DFT results

CaLa4Ga5 (P4/mmm) by DFT-r2SCAN -> R at λ = 450 nm 62 %, R at λ = 550 nm 64 %, R at λ = 633 nm 61 %, R at λ = 650 nm 62 %
Pd3Au4Zn4 (Immm) by DFT-r2SCAN -> R at λ = 450 nm 48 %, R at λ = 550 nm 68 %, R at λ = 633 nm 76 %, R at λ = 650 nm 77 %
Rh8Pt3 (C2/m) by DFT-r2SCAN -> R at λ = 450 nm 77 %, R at λ = 550 nm 81 %, R at λ = 633 nm 82 %, R at λ = 650 nm 82 %
BaPd2SnAs (P4/nmm) by DFT-r2SCAN -> R at λ = 450 nm 25 %, R at λ = 550 nm 57 %, R at λ = 633 nm 62 %, R at λ = 650 nm 61 %